formula, space group, system, functional, remark, result
reaction Al(iPr-amd)I* → AlI* + iPr-amd* on Al/Cu-terminated η2-CuAl(001) (axes b < c < a), -, "iPr-amd: N,N'-diisopropylacetamidinate", harmonic transition-state theory on r2SCAN+rVV10//rev-vdW-DF2, the same calculation in rev-vdW-DF2 missed its lab check on barriers, "base-10 logarithm of the forward reaction rate constant in s⁻¹ at 200 °C 0.1; base-10 logarithm of the forward reaction rate constant in s⁻¹ at 300 °C 2.6; base-10 logarithm of the forward reaction rate constant in s⁻¹ at 400 °C 4.4; log10 of the reverse rate coefficient in s⁻¹ per surface site at 300 °C, for unit coverages of the reacting species 3.9"
Ia-3 phase of In₂O₃ with iodine incorporated at 1.04% of its oxygen sites (4.8×10²⁰ dopants per cm³), -, "neutral dopants in a periodic supercell, undoped r2SCAN lattice parameters, without SOC", r2SCAN, not checked against measurements, free-electron-to-donor ratio n/ND 1
"initially bare rutile SnO2(110), after adsorbing 1.6 HBr per nm²", -, "removal of one surface atom as H2O(g), 1.29 nm² cell", HSE06//r2SCAN+rVV10, not checked against measurements; an upper bound; sensitive to the slab's thickness, "lowest-energy removal cost among the sites examined, any ligands taken off the surface 4.64 eV"
amorphous In-Zn mixed oxide with a molar In-to-Zn ratio of 1:3, -, "O atom (neighbours Zn at 1.92 Å (which has 4 O), Zn at 1.94 Å (4 O), Zn at 1.96 Å (4 O), Zn at 2.25 Å (5 O)), no defects, quench no. 5, restructured to lower energy, spectral broadening 1 eV, energy calibration based on the experimental peak position of ZnO", r2SCAN with a full core hole, not checked against measurements; a learned potential made the glass, absolute height of the 1st of 2 peaks in the oxygen K-edge absorption spectrum 1.05 Mb; X-ray absorption cross-section σ at the 2nd of 2 O K-edge peaks 0.57 Mb
α-cristobalite SiO2(101) with 4.9 single silanols per nm², -, "reaction O-WF5* + iPrOH → O-WF4(OiPr)* + HF (co-reactant's ligand exchange; following O-H* + WF6 → O-WF5* + HF; the grafted W is bonded to one O of the surface), 1.63 nm² cell", HSE06-D3(BJ)//r2SCAN+rVV10, not checked against measurements, "E(pre-reaction complex) − E(surface) − E(gas-phase reactant) -0.95 eV; E_rxn (non-interacting reactants to non-interacting products) -0.43 eV; reaction energy from separated reactants to separated products at the most favorable site found -0.51 eV; energy change on going from infinitely separated reactants to surface-bound products, before any desorb -0.66 eV; desorption energy of the gaseous byproduct 0.23 eV"
TS-1 of Si-Si bond breaking by the OH⁻ anion in the silicon model cluster Si(OH)₃-SiH(SiH₃)₂ in aqueous solution, -, "3 further explicit waters, etchant at 1 mol/L, associative path; at this point: Si-O forms and H transfer", B3LYP-D4/C-PCM, -, Si–Si distance to the leaving group 2.338 angstrom; magnitude of the imaginary wavenumber 182 cm⁻¹; forming Si–O bond distance 2.357 angstrom; angle between the forming bond and the leaving-group bond 81 deg
clean (001)-oriented monoclinic HfO₂ surface, -, "C atom (bonded to O, and to O and Hf of the surface) of intact adsorbed CO, θ = 0.95 nm⁻²", r2SCAN ΔSCF on r2SCAN+rVV10 geometries, "its lab check passed, but had no case like this; the surface is metastable, as it has a lower form; a bond of the surface opens; less sure, as electrons probably drifted into a level that the hole pulls down", "C 1s binding energy (referenced to the vacuum level of the adsorbate-free surface, calibrated to one measured line) 293.17 eV"
junction of amorphous HfO₂ and amorphous SiO₂ between TiN(001) slabs with its oxygen content raised by 1.7 atoms per square nanometer, -, "N vacancy (4.2 Å into the electrode from the electrode's outer plane against the amorphous HfO2; nearest its centre are Ti at 2.1 Å, Ti at 2.1 Å and Ti at 2.2 Å) in a stack", PBEsol on r2SCAN geometries, "atoms' shifts narrowly missed their lab check; one small model of the interface; the stack has a lower, rebuilt form", "average initial-state Ti 2p BE shift due to the defect for 2 atoms 2.1 Å from its center -0.29 eV; average initial-state Ti 2p BE shift due to the defect for 4 atoms 2.2 Å from its center -0.33 eV; defect-induced ΔEB(N 1s) (initial state, averaged over 10 atoms 3.0 Å from the defect center, lower of 2 distinct values there) 0.03 eV; defect-induced initial-state N 1s binding-energy shift for one atom 3.0 Å from the defect center (higher-valued of 2 site types at that distance) 0.08 eV"
decomposition of surface-bound PF₂O to surface-bound PF₂ and oxygen adatom on Rh(100), -, -, rev-vdW-DF2, this method missed its lab check, "intrinsic activation energy of the surface step, from the adsorbed reactant 1.23 eV"
free-standing (1̄11) slab of monoclinic (P21/c) ZrO₂ with 6 cation layers, -, "unpassivated slab, 2×1 in-plane supercell, 1 Si in place of Zr per 89 Å², dopants in the outermost cation plane", one-shot HSE06 on r2SCAN+rVV10 orbitals and geometries, not checked against measurements, "ΔE_sol (reactant α-cristobalite, product m-ZrO₂) 0.850 eV per Si"
zinc-blende ZnS, F-43m, "vacancy of S, net spin 1 μB at charge +1 and 0 μB at charge 0", r2SCAN, one charge is never the lowest (negative U); such values missed their lab check, "relaxation energy in charge state 0, from the equilibrium geometry of charge state +1 1.29 eV"
monoclinic zirconia, -, "substitutional Sc impurity at the Zr site, total magnetic moment 1 μB for q = 0 and 0 μB for q = -1", HSE06, the same atoms are lower as another defect; the host also self-traps holes; such energies were too low in their lab check, "vertical valence-band-to-defect transition energy, initial charge 0 1.92 eV"
the reaction Ru(PhEt)(chd)* → Ru(PhEt)* + chd* on Ru(10-15) precovered with 1.2 PhEt per nm², -, "1.69 nm² cell, PhEt: ethylbenzene, chd: 1,3-cyclohexadiene", harmonic transition-state theory on optB88-vdW//rev-vdW-DF2, "the same calculation in rev-vdW-DF2 missed its lab check on clean surfaces' barriers; an adsorbate's ring lies on the surface, and has nearly left its metal; close to its periodic image, so may depend on the cell's size; may be too fast, as any rise to the separated fragments isn't counted", base-10 logarithm of the forward reaction rate constant in s⁻¹ at 200 °C 7.3; base-10 logarithm of the forward reaction rate constant in s⁻¹ at 300 °C 8.3; base-10 logarithm of the forward reaction rate constant in s⁻¹ at 400 °C 8.9
first intermediate on the reaction path for Si–Ge cleavage by HF₂⁻(aq) in SiGe modeled as the Si(OH)F₂-GeH₃ cluster, -, "3 further explicit waters, etchant at 1 mol/L, associative path; at this point: adduct", B3LYP-D4/C-PCM, -, Si–Ge distance to the leaving group 2.395 angstrom
clean bixbyite Y₂O₃(111) surface, -, "etch step (*Cl)2(*O)2(*OH)3YCl → the surface without it + YCl3(g) (YCl3 leaving; once the site has reacted with 3 HCl), simulation box with 1.94 nm² in-plane area", r2SCAN+rVV10, not checked against measurements, energy change on reaction to the separated products 5.58 eV; desorption energy E_des of the volatile product 3.88 eV
an isolated pair of neutral Lu and Hg atoms, -, "lowest electronic state found, relative to the separate atoms", scalar-relativistic LDA, not checked against measurements, pair potential V(r) at r = 0.45 Å 7516.6 eV; pair potential V(r) at r = 0.5 Å 5288.7 eV; pair potential V(r) at r = 0.6 Å 2680.0 eV; pair potential V(r) at r = 0.7 Å 1468.0 eV; pair potential V(r) at r = 0.8 Å 840.9 eV; pair potential V(r) at r = 0.9 Å 497.7 eV
bare Mo(110), -, "C atom (in C2H6N; bonded to 3 H and N; one of 4 alike) of the adsorbed product of the step Ti(NMe2)3* → Ti(NMe2)2* + NMe2* (earlier: Ti(NMe2)4 dissociates at its bond to NMe2), coverage 0.89 per nm²", PBEsol ΔSCF on r2SCAN+rVV10 geometries, not checked against measurements; the product may have lower forms, "core-level C 1s binding-energy shift (relative to C bonded to 3 H and N in gaseous Ti(NMe2)4, a mean over 8 such atoms, after adding the adsorbate-free surface's work function) -0.65 eV"
2H-aluminum nitride, -, "pair made of a N-site vacancy and a substitutional Ca impurity at the Al site, charge -1, spin 1/2, about C1 symmetry, nucleus: N with 4 Al at 1.91 to 1.92 Å and 1 Ca at 2.95 Å, 1.92 Å from the atom with the most spin", HSE06, -, l = 1 component of the spin population in the atom's PAW sphere 0.025 electrons
zinc blende SiGe, #216, "substitutional Ir impurity at the Si site, ordered alloy, total magnetic moment 0 μB for q = +1 and 1 μB for q = 0", DD-r2SCAN, "from an extrapolated curve; such barriers missed their lab check, and real ones can be far lower", "height of the crossing point above the initial-state minimum in the configuration coordinate diagram, electron capture at q = +1 0.58 eV"
InGaZnO₄ with an amorphous structure, -, "Ga atom (with a share of the trapped electrons; neighbours O at 1.92, 1.93 and 2.00 Å; H at 1.96 Å; nearest metal Ga at 2.49 Å; 1.47 Å from the defect) at an O vacancy holding one H (charge -1; as H on metal; the missing O was bonded to 2 Ga and 1 Zn; nearest metals Ga at 1.5 Å, Ga at 1.5 Å, Zn at 2.0 Å, Zn at 3.8 Å and In at 3.8 Å)", r2SCAN, "such values missed their lab check; a learned potential made the glass; metals trap two of the electrons, and in HSE06 such forms are almost never as stable as charge +1", ⁷¹Ga quadrupole coupling C_Q (eQV_zz/h) -16.2 MHz; quadrupole asymmetry parameter η 0.42
amorphous As2Se3, -, "reaction As-As + HCl → As-Cl + H-As of one molecule with one As-As bond, at one 2.52 Å bond picked as typical, with the attacked As bonded to 2 Se and 1 As, and the leaving As to 2 Se and 1 As at angles of 93° and 106° to the bond", r2SCAN+rVV10, this method missed its lab check on reaction energies; a learned potential made the glass, "reaction free energy ΔG (T = 25 °C, p = 1 bar for each gas) 0.61 eV; reaction free energy ΔG (T = 400 °C, p = 1 bar for each gas) 1.16 eV; reaction free energy ΔG (T = 900 °C, p = 1 bar for each gas) 1.86 eV"
Ge–Cl bond cleavage in Ge(OH)₃-Cl by HCl in aqueous solution, -, "associative mechanism, 3 additional explicit waters, preformed etchant complex at 1 mol/L", PBE0-D3(BJ)/SMD//B3LYP-D4, "this method missed its lab check; in ωB97M-V/SMD it lies below a neighboring minimum, so is no barrier from that side", Gibbs free energy change at 25 °C from the separated reactants to transition state 1 (Ge-Cl bond-forming step) 21.1 kJ/mol; Gibbs free energy of TS2 (Ge–Cl bond cleavage) relative to the separated reactants at 25 °C 21.2 kJ/mol
"HfSi(210) surface reaction SiI₃* → SiI₂* + I* (Si-terminated slab, cell edges b < c < a)", -, -, harmonic transition-state theory on rev-vdW-DF2, this method missed its lab check on barriers; further bonds break past the saddle, "log10 of the reverse rate coefficient in s⁻¹ per surface site at 300 °C, for unit coverages of the reacting species 8.6"
c-silicon, -, "pair made of a substitutional S dopant and a substitutional Ge dopant, total magnetic moment 0 μB for q = +2 and 1 μB for q = +1", r2SCAN, -, offset ΔQ of the potential energy curve minima for charge states +2 and +1 1.64 amu^½ Å; maximum atomic displacement between charge states +2 and +1 0.13 angstrom
calcium fluoride (CaF₂), #225, "pair made of an interstitial H atom and a Ca-site vacancy, charge -1, C2v symmetry, local vibrational mode: the 3rd highest of 4, a bend or wag of H across its bonds to F and F", PBEsol at r2SCAN's lattice, -, harmonic frequency calculated in the 72-atom host supercell with one k-point 1163 cm⁻¹
wurtzite gallium nitride, #186, "pair made of a substitutional Ca impurity at the Ga site and a substitutional Be impurity at the Ga site, charge -1, spin 1/2, about C1 symmetry, nucleus: Ga with 4 N at 1.91 to 1.98 Å, 1.98 Å from the atom with the most spin", DD-PBE0 on HSE06 geometries, the isotropic part lacks core polarization, ⁶⁹Ga isotropic hyperfine coupling -81.1 MHz; axial hyperfine coupling constant b of ⁶⁹Ga (with A∥ = a + 2b) -2.49 MHz
non-crystalline In–Ga–Zn oxide with [In]:[Ga]:[Zn] = 2:1:3, -, "O atom (bonded to 3 In and 1 Zn; 2.91 Å from the defect) at an O vacancy holding one H (charge +1; as H on metal; the missing O was bonded to 2 In and 2 Zn; nearest metals Zn at 1.8 Å, In at 2.0 Å, In at 2.5 Å, Zn at 2.7 Å and In at 3.5 Å)", LAK on r2SCAN geometries, "such values missed their lab check; a learned potential made the glass; the sign means little, as η is near 1", NQCC C_Q for ¹⁷O -2.55 MHz
the reaction CH3* → CH2* + H* on Al/Cu-terminated θ-CuAl2(101), -, -, optB88-vdW//rev-vdW-DF2, the same calculation in rev-vdW-DF2 missed its lab check, "intrinsic activation energy of the surface step, from the adsorbed reactant 1.42 eV"
α-Ga2O3 (R-3c) with Ta on 3.12% of the Ga sites (1.3×10²¹ cm⁻³), -, "periodic array of neutral dopants, at the undoped r2SCAN lattice, site symmetry 1, no spin-orbit coupling", TASK on r2SCAN geometries, "not checked against measurements; another form is close in energy, and other methods may prefer it; dopant states pin the Fermi level, so the carrier count is an estimate", "minority-channel Ta d-level centroid in the conduction band, E − E_VBM 7.10 eV; minority-spin Ta d conduction-band level bottom above the VBM 6.87 eV; top of the minority-spin Ta d level in the conduction band above the valence band edge 7.46 eV; occupancy of the minority-spin Ta d level in the conduction band 0.0 %; minority-spin Ta d conduction-band level weight on Ta 62 %"
1L-WS₂, -, "one impact of a neutral 5 eV Cl atom, incident along the normal, aimed at a point 0.1 Å from the highest W atom, on a line that passes 1.77 Å from S at the top and 1.80 Å from S at the top, slab at 0 K, at the moment of the greatest force on the projectile", r2SCAN, "not checked against measurements; one trajectory, not a mean", potential energy V (zero for the slab at rest with the projectile far away) 3.57 eV
the first intermediate in the aqueous cleavage of the Ge-O bond of GeF3-OSi(OH)3 (a cluster model of a silicate of Ge) by HF, -, "3 further explicit waters, etchant at 1 mol/L, associative path; at this point: adduct", ωB97M-V/SMD//B3LYP-D4, -, Wiberg index of the scissile Ge–O bond to the leaving group 0.72; intrinsic atomic orbital (IAO) charge on the Ge center 1.92 e; IAO atomic charge on the departing O atom -0.98 e
an O vacancy in amorphous In-Zn oxide (In:Zn = 2:1), -, mean over sites, r2SCAN + transition-state theory, a learned potential made the glass; not checked against measurements, "log₁₀ Γv (Γv in s⁻¹), minimum-barrier vacancy hop, charge +2, T = 100 °C 4.8; log₁₀ Γv (Γv in s⁻¹), minimum-barrier vacancy hop, charge +2, T = 250 °C 7.1"